Compound & Symmetry & System & Functional & Remark & Surface energy σ [J/m^2] \\
\hline
FeAl6Ge2 & P-62m & (10-10) surface, 5.8 Å film & HSE06 & doubtful: it includes the strain energy of another functional's geometry & 0.83 \\
Hg2 S3 Zn1(100) surface & Cmc2$_1$ & d$_{slab}$ = 6.0 Å & r2SCAN+D3(BJ) & - & 0.40 \\
As1 Rh1 S1(110) surface & P2$_1$3 & d$_{slab}$ = 12.2 Å & MACE-MPA-0 (machine-learned potential) & - & 1.36 \\
Sc2IrO6 & P42/mnm & (001) surface, 4.7 Å film & HSE06 & doubtful: it includes the strain energy of another functional's geometry & 1.67 \\
Ag1 Ni1 Zr4(101) surface & P4/mcc & d$_{slab}$ = 6.2 Å & r2SCAN & - & 1.65 \\
Cl4 K2 Ni1(001) surface & I4/mmm & d$_{slab}$ = 15.0 Å & PBEsol+SOC & doubtful: it includes the strain energy of another functional's geometry & 0.10 \\
Ag2 As2 Ca1 Li2(10$\bar{1}$1) surface & R$\bar{3}$m & d$_{slab}$ = 11.2 Å & PET-OMAD-S (machine-learned potential) & - & 0.94 \\
Ga1 Pt2 Sb1 Ti2(110) surface & I$\bar{4}$2d & d$_{slab}$ = 10.7 Å & r2SCAN & - & 1.81 \\
Cu3 In1 O2(110) surface & Cmce & d$_{slab}$ = 6.9 Å & vdW-DF-cx & doubtful: it includes the strain energy of another functional's geometry & 0.73 \\
YScPd4Sn2 & R-3m & (11-20) surface, 6.9 Å film & r2SCAN+SOC & doubtful: it includes the strain energy of another functional's geometry & 1.17 \\
zinc-blende beryllium oxide(110) surface & - & d$_{slab}$ = 8.1 Å & PBEsol & - & 1.63 \\
Au2 Ca3 Sr4(010) surface & C2/m & d$_{slab}$ = 4.1 Å & PET-MAD-S 1.6 (machine-learned potential) & - & 0.49 \\
ordered Mg$_{0.5}$Zn$_{0.5}$La(110) surface & Fm$\bar{3}$m & d$_{slab}$ = 13.4 Å & SCAN+rVV10 & doubtful: it includes the strain energy of another functional's geometry & 0.89 \\
ordered In$_{0.75}$Ga$_{0.25}$As$_{0.25}$Sb$_{0.75}$(11$\bar{2}$0) surface & R3m & d$_{slab}$ = 4.5 Å & r2SCAN & - & 0.38 \\
Cu2GeS3 & Cmc21 & (010) surface, 9.6 Å film & r2SCAN+rVV10 & - & 0.53 \\
C3 Nb1 Ta1 Ti2(11$\bar{2}$0) surface & R3m & d$_{slab}$ = 7.7 Å & r2SCAN & - & 3.31 \\